Calculated properties

With r²SCAN-D4//ωB97X-D3(BJ), we obtain for the reactant-side complex (gas-phase protolysis, BBr3 + CH3C(O)OH → BBr2OC(CH3)(O) + HBr) (singlet state) (remark: not checked against measurements) an enthalpy at 298 K relative to the separated reactants of -64.6 kJ/mol.

Calculations on the etch step (*O)SiF3 + HF(g) → *OH + SiF4(g) (HF breaking the last Si-O back bond, with a neighbouring group of the surface as the proton's relay; once the site has reacted with 2 HF; the site also has a dative bond to *NH2) on a-Si2N2O with coverages of 1.7 nm⁻² for NH2, 3.4 nm⁻² for OH and 3.4 nm⁻² for NH (Si centre, initial d(Si–F) = 1.64, 1.64, 1.67 Å, d(Si–N) = 1.74 Å, d(Si–O) = 1.77 Å, breaking the bond initially 1.77 Å long, 1.18 nm² cell) with r²SCAN+rVV10 (remark: not checked against measurements; its edge-sharing tetrahedra may be unusually reactive; one patch of a glass that a learned potential made; one site of one small amorphous model; other bonds change too; the reference surface relaxed to a lower form; the surface is metastable, as it has a lower form) yield a reaction energy (from the separated reactants to the separated products) of -0.24 eV and a reaction energy (from the separated reactants to the adsorbed products, before desorption) of -0.56 eV.

With r²SCAN, we obtain for an H atom (of a hydroxyl; nearest O at 0.981 and 2.07 Å; its O has Zn at 2.10 Å (which has 3 O), In at 2.30 Å (6 O), In at 2.36 Å (6 O)) at interstitial H (charge -1; as a hydroxyl; nearest metals In at 2.6 Å, Zn at 2.8 Å, In at 2.8 Å, In at 2.9 Å and In at 3.0 Å) in amorphous multicomponent oxide with In, Ga and Zn cations in a mole ratio of 3:1:1 (remark: such values missed their lab check, which had only other elements; a learned potential made the glass; it may ionize in a larger cell; metals trap two of the electrons, and in HSE06 such forms are almost never as stable as charge +1; includes a lasting rearrangement of the glass) a quadrupole coupling C_Q of ²H of 0.252 MHz and a field-gradient asymmetry η of 0.02.

With HSE06 on r²SCAN geometries, we obtain for an O atom (bonded to 3 Ga; 2.90 Å from the defect) at an O vacancy (charge 0; the missing O was bonded to 3 Ga; nearest metals Ga at 1.4 Å, Ga at 1.7 Å, Ga at 2.3 Å, Ga at 3.0 Å and Ga at 3.6 Å) in Ga2O3 in the amorphous phase (remark: such values missed their lab check; a learned potential made the glass) a quadrupole coupling C_Q of ¹⁷O of 5.57 MHz.

Calculations on Al(C2H5)Cl on the Al/Cu-terminated (101) facet of the θ phase of CuAl2 with r²SCAN+rVV10//rev-vdW-DF2 (remark: the same calculation in rev-vdW-DF2 missed its lab check) yield a formation energy (against Al(s), CH4(g), HCl(g) and H2(g)) of -0.63 eV.

Calculations on the reaction Ru(C6H6)(chd)* → Ru(cyclo[CCHCHCHCHCH])(chd)* + H* on Al/Ru-terminated RuAl(110) (chd: 1,3-cyclohexadiene) with optB88-vdW//rev-vdW-DF2 (remark: the same calculation in rev-vdW-DF2 missed its lab check) yield an activation barrier from the adsorbed reactant of 0.26 eV and an energy of the transition state relative to the gas-phase reactant of -0.83 eV.

Calculations on the surface step with line direction [1-12] on the (110) plane of cubic Rh (space group Fm-3m) (no reconstruction, monolayer-high, from the (5 3 -1) vicinal surface with 4.4 Å wide terraces) with GGA-PBEsol yield a lowering of the step energy by relaxation (per period) of -5 meV, a number of missing neighbours per period (within 3.20 Å, beyond the terraces') of 1, a step period of 4.62 Å and a step height of 1.33 Å.

Calculations on a freestanding (110) thin film (t = 1.87 nm) of cubic OsSi (space group Pm-3m) (conduction along [001] at 300 K, 9 atomic planes thick) with PBEsol + non-self-consistent spin-orbit coupling on rescaled r²SCAN geometries (remark: not checked against measurements) yield a ballistic conductance per width (Fermi level shifted by -0.2 eV) of 16.7 G₀/nm, a ballistic conductance per width (Fermi level shifted by -0.1 eV) of 15.9 G₀/nm, a ballistic conductance per width (Fermi level shifted by +0.1 eV) of 12.1 G₀/nm and a ballistic conductance per width (Fermi level shifted by +0.2 eV) of 12.0 G₀/nm.

Calculations on a surface O atom (bonded to Zn, and to Zr of the adsorbate; 0.6 Å above the adsorbate-free surface's top heavy atom) beside the adsorbed product of the step O-H* + ZrCp(NMe2)3 → O-Zr(C5H5)(NMe2)2* + HNMe2 on hydroxylated wurtzite ZnO(0001), with 5.6 bridging OH per nm² (coverage 0.92 per nm²) with r²SCAN on r²SCAN+rVV10 geometries (remark: the slab has an unscreened polarization field; the product may have lower forms) yield a Bader charge of O (ground state) of -1.19 e and a Bader charge of O (with the core hole, counting its charge) of -0.74 e.

With transition-state theory on HSE06-D3(BJ)//r²SCAN+rVV10, we obtain for the etch step *Zr + *OH + HI(g) → *Zr-I + H2O(g) (HI turning OH into H2O) on hydroxylated monoclinic ZrO2(001), with 7.5 bridging OH per nm² (1.07 nm² cell) (remark: not checked against measurements; a barrierless path may exist; the products lie above the transition state) a log10 of the rate constant of crossing the barrier in s⁻¹ (from the adsorbed state, 25 °C) of 10.3, a log10 of the rate constant of crossing the barrier in s⁻¹ (from the adsorbed state, 250 °C) of 10.9 and a log10 of the rate constant of crossing the barrier in s⁻¹ (from the adsorbed state, 600 °C) of 11.2.

In experiments on W (Im-3m), the mean surface energy is 2.9 J/m² (crystal-vapour). Calculations on the (311) surface of cubic W (space group Im-3m) (off-cut from (211), not reconstructed) with r²SCAN+rVV10 on rescaled PBEsol geometries (remark: not checked against measurements) yield a surface energy of 4.36 J/m².

With HSE06 on r²SCAN+rVV10 geometries, we obtain for wurtzite ZnO alloyed with Li and Y at 8.33% and 8.33% of the cation sites, respectively (cell relaxed to zero stress, single Zn40Li4Y4O48 SQS, all units switched together via the layered hexagonal phase) (remark: not checked against measurements) a switching barrier of 77.5 meV per formula unit.

With HSE06-D3(BJ)//r²SCAN+rVV10, we obtain for the reaction SiHCl* → SiH* + Cl* (decomposition of an adsorbed fragment; the group's Cl moves to a surface Si atom that is two bonds from its site) bridging the two atoms of one dimer (Si and Si) on otherwise adsorbate-free Si0.5Ge0.5(001) 2×1 surface, epitaxially strained to Si (−2.0%) (surface supercell of 2.36 nm²) (remark: not checked against measurements; one random arrangement of the alloy) a reaction energy of 0.10 eV.

Calculations on an Au-for-Si substitution (Au_Si) in 3C-SiC (space group F-43m) (N↑ − N↓ equivalent to 1 μB at q = +2 and 2 μB at q = +1) with r²SCAN (remark: one charge would lose its carrier to a band; this method missed its lab check) yield a transition level above valence band (+2/+1) of -0.08 eV and a transition level below conduction band (+2/+1) of 1.80 eV.

With BEEF-vdW on rescaled rev-vdW-DF2 geometries, we obtain for Rh_Mo in the outermost atomic layer of Mo(100) (remark: the same calculation in rev-vdW-DF2 missed its lab check on pure metals) a substitution energy (Rh taken from solid Rh, Mo returned to solid Mo) of -1.18 eV and a segregation energy (from the like site 4.6 Å deep, negative if this site is favored) of -1.54 eV.

With HSE06+D3(BJ) + transition-state theory with a kT/h prefactor, we obtain for a regular Al-O bond near the interface of amorphous Al2O3 on monolayer MoS2 (2.1 Å into the amorphous Al2O3 from interface 1, total charge 0, reaction: among the atoms of Al-O + HF, a step that breaks Al-O, Al-O, Al-O and O-H and forms Al-O, Al-O and O-H) (remark: one path at one site in one model; a more direct path may be much lower; may include a change elsewhere in the stack; not checked against measurements) a log10 of the zero-point-corrected forward rate per second (at 125 °C) of 7.3, a log10 of the zero-point-corrected forward rate per second (at 400 °C) of 9.8, a log10 of the zero-point-corrected reverse rate per second (at 125 °C) of 2.8 and a log10 of the zero-point-corrected reverse rate per second (at 400 °C) of 7.2.

With B3LYP-D4/C-PCM, we obtain for the reaction in which H2O2 in water oxidizes the indium–antimony bond of the InSb model cluster InCl2(H2O)-SbH2 (3 additional explicit water molecules, 1 M etchant, stepwise oxidation) (remark: this method missed its lab check; the metal has fewer neighbors than in many solids, so may react far more easily than its film; the metal may hold too few waters; ωB97M-V's barriers on metals are below measured ones) a Gibbs energy rise at 25 °C (between the two points that set ωB97M-V's barrier) of 102.2 kJ/mol.

With HSE, we obtain for Cl_O in a-InGaZnO4 (parent site O, CN = 3: Ga 1.83 Å, Zn 1.93 Å, Zn 1.96 Å, Fermi level: CBM, references: ½Cl2, ½O2) (remark: a learned potential made the glass; not checked against measurements; one site in one model; includes a lasting rearrangement of the glass) a formation energy (charge +1) of 0.21 eV.

Calculations on the third transition state in the aqueous cleavage of the Si-Si bond of Si(OH)3-Si(SiH3)2GeH3 (a cluster model of SiGe) by F⁻ (3 further explicit waters, etchant at 1 mol/L, associative path; at this point: H transfer) with ωB97M-V/SMD//B3LYP-D4 yield an intrinsic atomic orbital charge on the central Si of 1.95 e and an intrinsic atomic orbital charge on the leaving Si of -0.28 e.

With PBEsol on r²SCAN geometries, we obtain for Y on Nb's site in NbC (space group Fm-3m) (remark: not checked against measurements; the ideal crystal is unstable in this method) a solution energy (against bulk Y and bulk Nb) of 0.86 eV.

With r²SCAN+rVV10//rev-vdW-DF2, we obtain for the reaction Co(EtCp)2* → Co(EtCp)* + (EtCp)* on Si-terminated CoSi2(111) precovered with 8.1 H per nm² (1.49 nm² cell) (remark: the same calculation in rev-vdW-DF2 missed its lab check on clean surfaces' barriers; the layer has a lower arrangement that the search missed; any barrier to entering the layer is left out; the saddle is mainly another motion than the bond's breaking) an energy of the transition state relative to the gas-phase reactant of -0.07 eV.

With LAK on r²SCAN geometries, we obtain for a Ga atom (bonded to 4 O; to 5 O without the defect; 2.35 Å from the defect) at an O vacancy holding two H (charge +2; as one H on metal and a hydroxyl; the missing O was bonded to 2 In and 2 Ga; nearest metals Ga at 1.9 Å, Ga at 2.4 Å, In at 2.5 Å, In at 3.0 Å and In at 3.4 Å) in amorphous In-Ga-Zn oxide (In:Ga:Zn = 2:3:1) (remark: such values missed their lab check; a learned potential made the glass) a quadrupole coupling C_Q of ⁷¹Ga of 13.3 MHz.

With LAK on r²SCAN geometries, we obtain for an O atom (bonded to 2 In and 2 Zn; 3.25 Å from the defect) at an O vacancy (charge 0; the missing O was bonded to 2 In and 2 Zn; nearest metals Zn at 1.5 Å, Zn at 1.6 Å, In at 2.3 Å, In at 2.6 Å and Zn at 2.9 Å) in amorphous In-Zn oxide (In:Zn = 1:2) (remark: such values missed their lab check; a learned potential made the glass) a quadrupole coupling C_Q of ¹⁷O of -2.37 MHz.

With harmonic transition-state theory on RPBE//rev-vdW-DF2, we obtain for the surface step NiCl2* + B* → NiCl* + BCl* on the (111) face of nickel (remark: the saddle is only one stage's, and another may be higher; a lower path, on which other bonds change too, may exist; DFT didn't follow the whole path) a log10 of the forward rate constant in s⁻¹ (200 °C, per site at unit coverages) of 8.1, a log10 of the forward rate constant in s⁻¹ (300 °C, per site at unit coverages) of 8.9, a log10 of the forward rate constant in s⁻¹ (400 °C, per site at unit coverages) of 9.4 and a log10 of the backward rate constant in s⁻¹ (300 °C, per site at unit coverages) of 2.3.